Simulation summary

AsHfSc (space group P4/nmm); r2SCAN; cell volume per atom 20 Å3/atom
BeCN2 (space group I-42d), +1.5% biaxial strain in the (001) plane; PBEsol; cell volume per atom 10 Å3/atom
AuInS$_{2}$ (space group P4$_{2}$/m); PBEsol (remark: doubtful: it relaxed to a cell whose proportions differ from the given one's by over 8%); cell volume per atom 29 Å3/atom
Ge$_{2}$NbSi$_{2}$W (space group C2/m); PBEsol; cell volume per atom 15 Å3/atom
As$_{4}$BIn$_{4}$P (space group Imm2); SevenNet-0 (machine-learned potential); cell volume per atom 25 Å3/atom
GaMoPt (space group Cmmm); HSE06 (remark: doubtful: it relaxed to a cell whose proportions differ from the given one's by over 8%); cell volume per atom 15 Å3/atom
CoFe$_{6}$Ni$_{7}$ (space group P4/mmm), at 1.5 GPa; r2SCAN; cell volume per atom 11 Å3/atom
Al$_{3}$Fe$_{2}$Sn (space group Fd$\bar{3}$m); SevenNet-l3i5 (machine-learned potential); cell volume per atom 15 Å3/atom